Compound, Case, Functional, Remark, C_Q(¹¹⁵In) [MHz], Asymmetry ηQ of the quadrupole coupling tensor
amorphous indium-zinc oxide (1:1 In:Zn), "In atom (bonded to 6 O; to 5 O without the defect; 3.82 Å from the defect) at an O vacancy (charge +2; the missing O was bonded to 3 In and 1 Zn; nearest metals Zn at 2.1 Å, In at 2.2 Å, In at 2.5 Å, In at 2.7 Å and Zn at 3.4 Å)", r2SCAN, "such values missed their lab check, which had only other elements; a learned potential made the glass", -292, 0.21